Simulation summary

Within r2SCAN+rVV10, the BeSiAsP(22-3) surface (#9) is found to have a specific surface energy of 1.30 J/m^2.

the BiPbTl$_2$(001) surface (#123) (another cut) was studied in r2SCAN, where its specific surface energy equals 0.29 J/m^2.

Within r2SCAN, the InSr$_2$N(150) surface (#63) is found to have a specific surface energy of 0.51 J/m^2.

Within r2SCAN, the NiNb$_4$Si(210) surface (#124) (no spin) is found to have a specific surface energy of 2.80 J/m^2.

the Pt$_2$ThSi$_2$(112) surface (#129) was studied in r2SCAN, where its specific surface energy equals 1.45 J/m^2.

Within r2SCAN, the Ga$_4$Pd$_4$La$_3$(105) surface (#71) is found to have a specific surface energy of 1.06 J/m^2.

Within r2SCAN, the CrV$_3$C(100) surface (#12) (no spin) is found to have a specific surface energy of 2.74 J/m^2.

the SnHf$_2$Sc(010) surface (#63) was studied in r2SCAN, where its specific surface energy equals 0.84 J/m^2.

the AlTi$_4$N$_2$(130) surface (#63) was studied in r2SCAN, where its specific surface energy equals 1.85 J/m^2.

the Co$_4$FeTh(11-20) surface (#187) was studied in r2SCAN, where its specific surface energy equals 1.86 J/m^2.

the SnZr$_5$Sb$_3$(10-10) surface (#193) was studied in r2SCAN, where its specific surface energy equals 1.06 J/m^2.

Within r2SCAN, the Pt$_7$Er(211) surface (#225) is found to have a specific surface energy of 1.80 J/m^2.

Within r2SCAN, the Ga$_2$Ti$_3$N(211) surface (#213) is found to have a specific surface energy of 2.04 J/m^2.

the Ir$_2$Nd$_2$O$_7$ pyrochlore(111) surface was studied in r2SCAN, where its specific surface energy equals 1.30 J/m^2.

Within r2SCAN, the Gd$_2$O$_2$CN$_2$(01-11) surface (#164) is found to have a specific surface energy of 0.71 J/m^2.

the Co$_3$Fe$_2$Mn(103) surface (#123) was studied in r2SCAN, where its specific surface energy equals 2.68 J/m^2.

the In$_{16}$CoSi$_{15}$O$_{48}$(11-1) surface (#149) was studied in r2SCAN, where its specific surface energy equals 1.07 J/m^2.

the NiZrGe$_2$(113) surface (#129) was studied in r2SCAN, where its specific surface energy equals 1.56 J/m^2.

Within r2SCAN, the ZnBa$_2$As$_2$(010) surface (#72) is found to have a specific surface energy of 0.36 J/m^2.

Within r2SCAN, the BeCoTa$_4$(110) surface (#97) (no spin) is found to have a specific surface energy of 2.91 J/m^2.

the TiHf$_2$N$_3$(110) surface (#139) was studied in PBEsol, where its specific surface energy equals 1.60 J/m^2.

Within r2SCAN, the Zn$_3$Rb$_2$S$_4$(123) surface (#72) is found to have a specific surface energy of 0.35 J/m^2.

Within r2SCAN, the AlFeZr(011) surface (#38) is found to have a specific surface energy of 2.02 J/m^2.

The (331) surface of Ba2CaIrO6 (Fm-3m) was studied in r2SCAN, where its specific surface energy equals 1.19 J/m^2.